Within r2SCAN meta-GGA, an O atom (bonded to 1 In and 2 Ga; 2.76 Å from the defect) at interstitial H (charge -1; as H on metal; nearest metals In at 1.8 Å, Ga at 2.7 Å, Zn at 2.9 Å, Ga at 2.9 Å and In at 2.9 Å) in amorphous phase of InGaZnO<sub>4</sub> (3 K/ps quench) (remark: such values missed their lab check; a learned potential made the glass; usually not the lowest form at this charge; includes a lasting rearrangement of the glass) is found to have a C_Q(¹⁷O) of 4.99 MHz and an asymmetry parameter of the nuclear quadrupole interaction of 0.43.